DFT results

Compound, Symmetry, Theory, Formation enthalpy [eV atom⁻¹]
L12 Fe3Ga, Pm-3m, r²SCAN, -0.12
C1 Ge3 Nd5, P-31m, r²SCAN, -0.73
I4 Mg1 Rb2, I4/mmm, r²SCAN+rVV10, -1.47
Er5 Si3, P63/mcm, r²SCAN, -0.79
Pt1 Se1 Sn1, P213, r²SCAN+rVV10, -0.65
F1 Nb1 O4 Zr1, P2221, r²SCAN+rVV10, -3.38
NbNiAs, Pnma, r²SCAN, -0.59
Bi2 O1 Sr3, Cmcm, r²SCAN+rVV10, -1.67